Simulation summary

Ta5W4 (I4/mmm), (110) surface, 20.5 Å film | HISS | workfunction: 5.1 eV
CoNiAs (10-10) surface (No. 189), film 5.2 angstroms in thickness | r2SCAN | workfunction: 4.8 eV
nickel disulfide, (100)-oriented slab, ca. 9 Å thick, outermost sulfur exchanged for oxygen | HISS | workfunction: 5.9 eV
YScGe2 (110) surface (No. 26), film 9.4 angstroms in thickness | SOGGA | workfunction: 3.0 eV
MgScGa (10-10) surface (No. 189), film 12.0 angstroms in thickness | SG4 | workfunction: 3.4 eV
InSn3Bi (010) surface (No. 11), film 8.0 angstroms in thickness | r2SCAN (remark: doubtful: the cells may differ in a second way, such as a distortion that only some of them made, so their differences needn't come from the stated change) | workfunction: 4.2 eV
PdNiIn3 (11-20) surface (No. 164), film 6.7 angstroms in thickness | PBEsol | workfunction: 4.4 eV
IrGa2O6 (010) surface (No. 58), film 10.3 angstroms in thickness | r2SCAN | workfunction: 6.8 eV
GeSbTe3 (No. 160), ultrathin sheet, 2L | LDA (remark: doubtful) | workfunction: 5.0 eV
VCr2Mn3 (P4/mmm), (110) surface, 9.9 Å film | LDA | workfunction: 5.0 eV
Au6GeBi2 (P-3m1), (0001) surface, 11.6 Å film | SCAN+rVV10 | workfunction: 5.1 eV
Pt3TeS4Se, I-on-S substitution (site 1 of 2) in a sheet, 1 out of 16 | PBEsol (remark: doubtful) | workfunction: 4.2 eV
TaFeGe (11-20) surface (No. 186), film 8.1 angstroms in thickness | r2SCAN | workfunction: 4.5 eV
TiTa2NbC4 (I-4m2), (100) surface, 11.0 Å film | HSE12s | workfunction: 3.5 eV
BaCa2Mg2In2 (11-20) surface (No. 166), film 7.6 angstroms in thickness | r2SCAN | workfunction: 3.3 eV
IrZn2Ge (0001) surface (No. 194), film 16.4 angstroms in thickness | r²SCAN+rVV10 | workfunction: 3.9 eV
HfNb2WN4 (11-20) surface (No. 187), film 7.4 angstroms in thickness | MVS | workfunction: 4.0 eV
D022 MoNi3 (100) surface, film 3.5 angstroms in thickness | PBEsol | workfunction: 5.0 eV
SmCu2Sn2 (100) surface (No. 129), film 6.6 angstroms in thickness | PBEsol | workfunction: 3.8 eV
MgAg2TeSe4 (Imma), (110) surface, 11.1 Å film | HSE06 | workfunction: 5.2 eV
TiNbWAl (P4mm), (110) surface, 4.6 Å film | r²SCAN+D3(BJ)-ATM | workfunction: 4.7 eV
SrAg3Ga (100) surface (No. 107), film 7.0 angstroms in thickness | HSE06 | workfunction: 3.7 eV
ZrAu3 (100) surface (No. 59), film 12.0 angstroms in thickness | HSE06 | workfunction: 4.7 eV
AuCu2Zn (100) surface (No. 139), film 5.6 angstroms in thickness | rMS-RPBEl | workfunction: 4.4 eV
Zr3Au (110) surface (No. 123), film 9.0 angstroms in thickness | r2SCAN | workfunction: 3.8 eV
Rh3Ga, (111)-oriented slab, ca. 13 Å thick, outermost gallium exchanged for aluminum | HSE06 | workfunction: 4.9 eV
Y4AlCl5 (010) surface (No. 12), film 5.6 angstroms in thickness | r2SCAN | workfunction: 3.0 eV
Sc5AuAl4 (110) surface (No. 123), film 7.1 angstroms in thickness | PBEsol | workfunction: 4.0 eV
AlCu (010) surface (No. 11), film 6.0 angstroms in thickness | vdW-DF-C09 | workfunction: 4.6 eV
BaAu3Ge, (100) film, about 12 Å thick (on the ordered crystal's own axes) | vdW-DF2 | workfunction: 4.1 eV
Sr3InAlSi2 (100) surface (No. 44), film 8.5 angstroms in thickness | LDA | workfunction: 2.9 eV
NbGeAs (100) surface (No. 129), film 8.9 angstroms in thickness | r²SCAN+D3(BJ) | workfunction: 4.6 eV